compound, functional, remark, activation barrier from the separately adsorbed reactants [eV]
the reaction cyclo[C(C(CH3)2)CHCHC(CH3)(O)CHCH]* + O* → cyclo[C(C(CH2)(CH3))CHCHC(CH3)(O)CHCH]* + OH* on Ru(10-11), rev-vdW-DF2, this method missed its lab check, 1.30